Calculated properties

crystal  system  method  remark  ¹⁷O A-tensor eigenvalue of smallest magnitude [MHz]  ¹⁷O principal hyperfine coupling constant (middle by magnitude) [MHz]  ¹⁷O HFC principal value A$_{ii}$ (greatest in magnitude) [MHz]  core spin-polarisation contribution to A$_{iso}$(¹⁷O) [MHz]
monoclinic gallium(III) oxide  Zn$_{Ga}$-Fe$_{Ga}$ associate, charge 0, spin 2, on the Ga site with 4 O at a mean 1.84 Å and the Ga site with 6 O at a mean 2.00 Å, about C1 symmetry, nucleus: O with 3 Ga at 1.86 to 2.06 Å and 1 Fe at 2.13 Å, 2.13 Å from the atom with the most spin  HSE  -  -7.39  -8.00  -16.7  1.97
sapphire (aluminum oxide)  Os$_{Al}$, charge +1, spin 1, about C1 symmetry, nucleus: O with 3 Al at 1.90 to 2.07 Å and 1 Os at 1.98 Å, 1.98 Å from the atom with the most spin  HSE  not fully relaxed  -4.14  4.77  -8.79  4.14